## a-Si$_{28}$C$_{27}$N$_7$H$_{38}$ (at.%, 2.409 g/cm3)
r2SCAN with HSE06's shift results
remark: a learned potential made the glass; this method failed a lab check: refractive index
refractive index at 633 nm: 2.368

## a-(SiO$_2$)$_{0.675}$(B$_2$O$_3$)$_{0.245}$(P$_2$O$_5$)$_{0.079}$
r2SCAN with HSE06's shift results
remark: a learned potential made the glass
calculated Tauc gap: 7.90 eV
refractive index at 633 nm: 1.471

## a-Ge$_{35}$Te$_{15}$S$_{50}$
DFT (r2SCAN) results
remark: a learned potential made the glass
static dielectric constant: 9.58

## a-Si$_{0.5}$Al$_{0.4}$B$_{0.1}$O$_{1.026}$N$_{0.483}$
r2SCAN with HSE06's shift results
remark: a learned potential made the glass
calculated Tauc gap: 5.53 eV
refractive index at 633 nm: 1.717

## amorphous Ge20Si20Ga15S45
hybrid DFT (HSE06) results
remark: a learned potential made the glass
calculated gap without tail states: 2.17 eV

## amorphous Sb57Ge10Se28S5
r2SCAN+rVV10 results
remark: a learned potential made the glass
density: 5.501 g/cm³
Young's modulus: 26.4 GPa
mean coordination: 2.86
mean bond length: 2.718 Å
formation energy: -0.0259 eV/atom

## a-(SiO$_2$)$_{0.726}$(Al$_2$O$_3$)$_{0.191}$(K$_2$O)$_{0.083}$
r2SCAN with HSE06's shift results
remark: a learned potential made the glass
calculated Tauc gap: 6.54 eV
refractive index at 633 nm: 1.501

## a-(ZrO$_2$)$_{0.556}$(TiO$_2$)$_{0.333}$(Nb$_2$O$_5$)$_{0.111}$
r2SCAN+rVV10 results
remark: a learned potential made the glass
density: 5.009 g/cm³
Young's modulus: 125 GPa
mean coordination of the cations: 6.28
mean bond length: 2.057 Å
formation energy: -3.38 eV/atom